orthorhombic Nb₂C(011) grown on cubic NiAl(110); r²SCAN+rVV10; interfacial work of separation 2.63 J m-2; shortest film–substrate distance 2.15 angstrom; work function of Nb₂C minus that of NiAl -1.05 eV